First-principles data

| crystal | symmetry | method | result |
|---|---|---|---|
| MgPdIn4 | Cmcm | r2SCAN | palladium 4d density of states at the Fermi energy per eV per palladium atom 0.099; indium 5s density of states at the Fermi energy per eV per indium atom 0.070; indium 5p density of states at the Fermi energy per eV per indium atom 0.25 |
| AgPd9Ta2 | P4/mmm | r2SCAN | tantalum 5d density of states at the Fermi energy per eV per tantalum atom 0.35; palladium 4d density of states at the Fermi energy per eV per palladium atom 0.10; silver 4d density of states at the Fermi energy per eV per silver atom 0.12 |
| Sc11Si10 | I4/mmm | r2SCAN | scandium 3d density of states at the Fermi energy per eV per scandium atom 0.88; silicon 3p density of states at the Fermi energy per eV per silicon atom 0.17 |
| In4ZnPt | P4/mmm | r2SCAN | platinum 5d density of states at the Fermi energy per eV per platinum atom 0.18; zinc 3d density of states at the Fermi energy per eV per zinc atom 0.009; indium 5s density of states at the Fermi energy per eV per indium atom 0.071; indium 5p density of states at the Fermi energy per eV per indium atom 0.33 |
| Rh3Te4 | C2/m | r2SCAN | rhodium 4d density of states at the Fermi energy per eV per rhodium atom 0.44; tellurium 5s density of states at the Fermi energy per eV per tellurium atom 0.030; tellurium 5p density of states at the Fermi energy per eV per tellurium atom 0.34 |
| UNpNiOs | F-43m | r2SCAN | uranium 6d density of states at the Fermi energy per eV per uranium atom 0.17; uranium 5f density of states at the Fermi energy per eV per uranium atom 0.68; neptunium 6d density of states at the Fermi energy per eV per neptunium atom 0.11; neptunium 5f density of states at the Fermi energy per eV per neptunium atom 1.04; nickel 3d density of states at the Fermi energy per eV per nickel atom 0.21; osmium 5d density of states at the Fermi energy per eV per osmium atom 0.30 |
| CePaN2 | R-3m | r2SCAN | cerium 5d density of states at the Fermi energy per eV per cerium atom 0.34; cerium 4f density of states at the Fermi energy per eV per cerium atom 0.92; protactinium 6d density of states at the Fermi energy per eV per protactinium atom 0.27; protactinium 5f density of states at the Fermi energy per eV per protactinium atom 0.66; nitrogen 2p density of states at the Fermi energy per eV per nitrogen atom 0.029 |
| Ir6MnMo | P4/mmm | r2SCAN | molybdenum 4d density of states at the Fermi energy per eV per molybdenum atom 0.36; manganese 3d density of states at the Fermi energy per eV per manganese atom 0.44; iridium 5d density of states at the Fermi energy per eV per iridium atom 0.60 |
| Ca2Au3Al | Cm | r2SCAN | calcium 3d density of states at the Fermi energy per eV per calcium atom 0.38; gold 5d density of states at the Fermi energy per eV per gold atom 0.076; aluminum 3p density of states at the Fermi energy per eV per aluminum atom 0.98 |
| Ru2Mg3 | P4132 | r2SCAN | ruthenium 4d density of states at the Fermi energy per eV per ruthenium atom 0.58 |
| AgCo2La2 | Cmmm | r2SCAN | lanthanum 5d density of states at the Fermi energy per eV per lanthanum atom 0.61; lanthanum 4f density of states at the Fermi energy per eV per lanthanum atom 0.061; cobalt 3d density of states at the Fermi energy per eV per cobalt atom 0.33; silver 4d density of states at the Fermi energy per eV per silver atom 0.032 |
| Co4Mn | I4/m | r2SCAN | manganese 3d density of states at the Fermi energy per eV per manganese atom 0.41; cobalt 3d density of states at the Fermi energy per eV per cobalt atom 0.61 |
| Zn3CuTi4 | P4/mmm | r2SCAN | titanium 3d density of states at the Fermi energy per eV per titanium atom 0.86; copper 3d density of states at the Fermi energy per eV per copper atom 0.14; zinc 3d density of states at the Fermi energy per eV per zinc atom 0.016 |
| Bi3GaBa2 | Pmm2 | r2SCAN+rVV10 | barium 5d density of states at the Fermi energy per eV per barium atom 0.36; gallium 4s density of states at the Fermi energy per eV per gallium atom 0.064; gallium 4p density of states at the Fermi energy per eV per gallium atom 0.44; bismuth 6s density of states at the Fermi energy per eV per bismuth atom 0.040; bismuth 6p density of states at the Fermi energy per eV per bismuth atom 0.48 |
| PdVB | Cmcm | r2SCAN | vanadium 3d density of states at the Fermi energy per eV per vanadium atom 1.38; palladium 4d density of states at the Fermi energy per eV per palladium atom 0.37; boron 2p density of states at the Fermi energy per eV per boron atom 0.077 |
| In3ZnPt4Sr2 | P-4m2 | r2SCAN | strontium 4d density of states at the Fermi energy per eV per strontium atom 0.34; platinum 5d density of states at the Fermi energy per eV per platinum atom 0.26; zinc 3d density of states at the Fermi energy per eV per zinc atom 0.007; indium 5s density of states at the Fermi energy per eV per indium atom 0.089; indium 5p density of states at the Fermi energy per eV per indium atom 0.52 |